Computed values

crystal, case, method, remark, result
low-cristobalite SiO2(101) with 4.9 single silanol groups per square nanometre, "reaction Hf-O-H* + Ti(OMe)4 → Hf-O-Ti(OMe)3* + MeOH (next cycle's ligand exchange; following O-H* + HfCl4 → O-HfCl3* + HCl and then O-HfCl3* + H2O → O-HfCl2(OH)* + HCl and then O-HfCl2(OH)* + H2O → O-HfCl(OH)2* + HCl and then O-HfCl(OH)2* + H2O → O-Hf(OH)3* + HCl; the grafted Hf is bonded to one O and one OH of the surface), A = 1.63 nm² per surface cell", rev-vdW-DF2//r2SCAN+rVV10, r2SCAN+rVV10 missed its lab check on barriers, forward reaction barrier from the adsorbed state 0.82 eV; saddle-point energy relative to the separated reactants -1.06 eV; ΔE‡_rev (adsorbed products) 0.68 eV; overall energy barrier including desorption (largest rise from any state to a later one) 1.14 eV
"Si(110), with one H on each top Si atom", "etch step (*Si)(*SiH)SiF2 + HF(g) + NH3(g) → (*Si)SiF3 + *SiH2 + NH3(g) (HF breaking the Si-Si chain bond, with NH3 as the proton's relay; once the site has reacted with 1 HF), 1.25 nm² cell", rev-vdW-DF2//r2SCAN+rVV10, r2SCAN+rVV10 missed its lab check on barriers, "activation barrier (from an intermediate) 0.84 eV; relative TS energy (separated reactants = 0) -0.09 eV; ΔE‡_rev (adsorbed products → TS) 0.83 eV; overall energy barrier (largest increase from any state to a subsequent one, including desorption) 0.87 eV"
a-Si3N4 surface model with 4.3 NH2 sites and 4.3 NH sites per nm², "etch step (*N)3Si(NH2) + HF(g) → (*N)3SiF + NH3(g) (HF replacing NH2), Si site with initial Si-N bond lengths of 1.72, 1.75, 1.77 and 1.77 Å, cleavage of the 1.72 Å bond, 1.16 nm² surface cell", r2SCAN+rVV10, "this method missed its lab check on barriers; its edge-sharing tetrahedra may be unusually reactive; one patch of a glass that a learned potential made; one site of one small amorphous model; the surface is metastable, as it has a lower form", ΔE‡ relative to the adsorbed reactants 1.02 eV; relative TS energy (separated reactants = 0) 0.01 eV; ΔE‡_rev (adsorbed products → TS) 1.46 eV
clean Si0.5Ge0.5(001)-2×1, "reaction SiH4(g) → SiH3* + H* (dissociative adsorption) at the two atoms of one dimer (bare Si and bare Si), 2.46 nm² cell", RPBE//r2SCAN+rVV10, r2SCAN+rVV10 missed its lab check on barriers; one random arrangement of the alloy, "forward reaction barrier from the adsorbed state 0.27 eV; saddle-point energy relative to the separated reactants 0.38 eV; energy barrier of the reverse step 1.98 eV; overall barrier height, largest energy difference between any state and a later, higher one 0.38 eV"